Simulation summary

1. Zr3RhPt2Al3 in P-62m: r²SCAN colour CIELAB (L*) 79, colour CIELAB (a*) -1, colour CIELAB (b*) 5, colour CIELAB (C*) 5